| compound | space group | theory | remark | result | measured |
|---|---|---|---|---|---|
| InGaZnO4 | R3m | DD-r2SCANH+SOC | - | theoretical minimum direct energy gap 4.007 eV | InGaZnO4 (R-3m): band gap 3.5 eV (single crystal) |
| Pt5Sn2 | P4/mmm, #123 | HSE06 | - | DOS near E_F (about ±0.2 eV) 0.155 states/eV per atom | - |
| Ag2LiMg4 | R-3m, #166 | SevenNet-0 (machine-learned potential) | - | bulk elastic modulus 38 GPa | - |
| MnV2O4 | Fd-3m | PBEsol+DMFT | not the ground state | maximum long-time d-shell magnetic moment in the paramagnetic phase 4.802 μ_B; largest instantaneous d-shell magnetic moment 4.822 μ_B | - |